| formula | case | theory | remark | thermodynamic threshold energy at 0 K [eV] |
|---|---|---|---|---|
| the gas-phase ion-pair formation e⁻ + C2H5Cl → CH2ClCH2⁺ (rearranged) + H⁻ + e⁻ | parent molecule: chloroethane | B2GP-PLYP-D3(BJ)//ωB97X-D3(BJ) | not checked against measurements | 11.33 |
| gas-phase reaction e + SF2Cl → SF2 + Cl⁺ + 2e | - | ωB97M-V//ωB97X-D3(BJ) | not checked against measurements | 14.05 |